DFT results

tetragonal RuLi4 (I4/mmm) | r2SCAN | magnetization M: 0.00 μ_B/atom
tetragonal MgCaGe (P4/nmm), gap: HSE06, wavelength: 1064, thickness: 500 | an independent-particle absorption spectrum (r²SCAN, shifted to HSE06's gap) | calculated absorption onset offset E_onset − E_g: 0.17 eV | variation of the optical absorption onset with polarisation: 0.80 eV